{"formula": "a-In–Ga–Zn–O with cation ratio In:Ga:Zn = 1:2:1", "case": "O atom (bonded to 1 In and 2 Ga; to 1 In, 2 Ga and 1 Zn without the defect; 2.68 Å from the defect) at an O vacancy (charge 0; the missing O was bonded to 2 In, 1 Ga and 1 Zn; nearest metals Zn at 1.7 Å, In at 2.1 Å, In at 2.1 Å, Ga at 2.5 Å and In at 3.3 Å)", "xc": "LAK on r2SCAN geometries", "remark": "such values missed their lab check; a learned potential made the glass", "quadrupole coupling C_Q of ¹⁷O [MHz]": 3.58}
{"formula": "a-InGaO (In:Ga = 1:5)", "case": "O atom (bonded to 1 In and 2 Ga; 3.16 Å from the defect) at interstitial H (charge +1; as a hydroxyl; nearest metals Ga at 2.4 Å, Ga at 2.5 Å, Ga at 2.9 Å, In at 3.0 Å and Ga at 3.1 Å)", "xc": "HSE06 on r2SCAN geometries", "remark": "such values missed their lab check; a learned potential made the glass; includes a lasting rearrangement of the glass", "quadrupole coupling C_Q of ¹⁷O [MHz]": 4.91}
{"formula": "amorphous Ga-Zn oxide (Ga:Zn = 2:1)", "case": "O atom (bonded to 3 Ga; 2.92 Å from the defect) at an O vacancy holding one H (charge +1; as H on metal; the missing O was bonded to 2 Ga and 1 Zn; nearest metals Ga at 1.8 Å, Zn at 2.1 Å, Ga at 2.7 Å, Ga at 3.6 Å and Ga at 3.6 Å)", "xc": "r2SCAN", "remark": "such values missed their lab check; a learned potential made the glass", "quadrupole coupling C_Q of ¹⁷O [MHz]": 5.98, "field-gradient asymmetry η": 0.16}
{"formula": "amorphous In-Ga oxide (In:Ga = 1:2)", "case": "O atom (bonded to 4 In at 2.10 to 2.29 Å), defect-free, quenched sample 5", "xc": "r2SCAN", "remark": "such values missed their lab check; a learned potential made the glass", "quadrupole coupling C_Q of ¹⁷O [MHz]": -3.09, "field-gradient asymmetry η": 0.35}
{"formula": "amorphous InGaZnO4 of low density (5.53 g/cm³)", "case": "O atom (bonded to 2 Ga and 1 Zn; 3.31 Å from the defect) at an O vacancy holding one H (charge -1; as H on metal; the missing O was bonded to 1 Ga and 2 Zn; nearest metals Zn at 1.2 Å, Zn at 1.8 Å, Ga at 1.9 Å, Zn at 3.3 Å and Ga at 3.8 Å)", "xc": "HSE06 on r2SCAN geometries", "remark": "such values missed their lab check; a learned potential made the glass; it may ionize in a larger cell; metals trap two of the electrons, and in HSE06 such forms are almost never as stable as charge +1", "quadrupole coupling C_Q of ¹⁷O [MHz]": 4.60}
{"formula": "a-In–Ga–Zn–O with cation ratio In:Ga:Zn = 3:2:1", "case": "O atom (bonded to 1 In and 2 Ga at 1.79 to 2.04 Å), defect-free, melt-quenched sample 7", "xc": "r2SCAN", "remark": "such values missed their lab check; a learned potential made the glass", "quadrupole coupling C_Q of ¹⁷O [MHz]": 6.07, "field-gradient asymmetry η": 0.06}
{"formula": "a-GaZnO (Ga:Zn = 1:2)", "case": "O atom (bonded to 1 Ga and 2 Zn at 1.83 to 1.96 Å) (the higher in coupling of 2 such), defect-free, melt-quenched sample 7", "xc": "r2SCAN", "remark": "such values missed their lab check; a learned potential made the glass", "quadrupole coupling C_Q of ¹⁷O [MHz]": 4.76, "field-gradient asymmetry η": 0.38}
{"formula": "a-InGaO (In:Ga = 1:1)", "case": "O atom (bonded to 3 In; 3.56 Å from the defect) at interstitial H (charge -1; as a hydroxyl; nearest metals Ga at 2.3 Å, In at 2.6 Å, In at 2.7 Å, Ga at 2.7 Å and Ga at 2.7 Å)", "xc": "HSE06 on r2SCAN geometries", "remark": "such values missed their lab check; a learned potential made the glass; metals trap two of the electrons, and in HSE06 such forms are almost never as stable as charge +1; includes a lasting rearrangement of the glass; the sign means little, as η is near 1", "quadrupole coupling C_Q of ¹⁷O [MHz]": -3.84}
{"formula": "amorphous In-Ga-Zn oxide (In:Ga:Zn = 4:1:1)", "case": "O atom (bonded to 4 In; 3.44 Å from the defect) at an O vacancy (charge 0; the missing O was bonded to 3 In and 2 Zn; nearest metals In at 1.5 Å, In at 2.3 Å, In at 2.4 Å, Zn at 2.4 Å and Zn at 2.5 Å)", "xc": "LAK on r2SCAN geometries", "remark": "such values missed their lab check; a learned potential made the glass", "quadrupole coupling C_Q of ¹⁷O [MHz]": 2.22}
{"formula": "a-GaZnO (Ga:Zn = 1:5)", "case": "O atom (bonded to 4 Zn; 3.16 Å from the defect) at an O vacancy holding one H (charge +1; as H on metal; the missing O was bonded to 2 Ga and 1 Zn; nearest metals Ga at 1.7 Å, Zn at 2.0 Å, Ga at 2.9 Å, Zn at 3.1 Å and Ga at 3.4 Å)", "xc": "LAK on r2SCAN geometries", "remark": "such values missed their lab check; a learned potential made the glass", "quadrupole coupling C_Q of ¹⁷O [MHz]": 2.11}
{"formula": "amorphous In-Zn oxide (In:Zn = 5:1)", "case": "O atom (bonded to 3 In; to 4 In without the defect; 1.76 Å from the defect) at an O vacancy (charge +2; the missing O was bonded to 3 In; nearest metals In at 1.9 Å, In at 2.1 Å, In at 3.0 Å, In at 3.6 Å and In at 3.7 Å)", "xc": "r2SCAN", "remark": "such values missed their lab check; a learned potential made the glass; includes a lasting rearrangement of the glass", "quadrupole coupling C_Q of ¹⁷O [MHz]": 6.10, "field-gradient asymmetry η": 0.38}
{"formula": "a-InZnO (In:Zn = 1:5)", "case": "O atom (bonded to 4 Zn; 3.06 Å from the defect) at an O vacancy with one H 4.0 Å away (charge -1; as H on metal; the missing O was bonded to 4 Zn; the metals nearest to the vacant site are In at 1.9 Å, Zn at 2.0 Å, Zn at 2.0 Å, Zn at 2.0 Å and In at 3.2 Å)", "xc": "r2SCAN", "remark": "such values missed their lab check; a learned potential made the glass; it may ionize in a larger cell; metals trap two of the electrons, and in HSE06 such forms are almost never as stable as charge +1", "quadrupole coupling C_Q of ¹⁷O [MHz]": -2.90, "field-gradient asymmetry η": 0.71}